crystal  symmetry  theory  result
LTT NiLa2O4  -  r2SCAN+U  log-log slope of magnetic moment versus volume 0.08; inverse volume compressibility 134 GPa
CeRb2TeO6  Fm-3m  r²SCAN  formation energy -2.2 eV atom⁻¹
CaBi2O4  Imma  r²SCAN  average Ca Bader charge 1.58 e; average Bi Bader charge 1.85 e; average O Bader charge -1.32 e
Zr4C2AsS  P-6m2  r²SCAN  closest Zr–C contact distance 2.34 Å; closest Zr–S contact distance 2.70 Å; closest Zr–As contact distance 2.75 Å